compound; symmetry; case; theory; lowest zone-center optical phonon frequency (negative if imaginary) [cm⁻¹]
CdSbO2F; P2_1/m, #11; -0.5% (100) biaxial strain; r2SCAN+D3(BJ); 34.03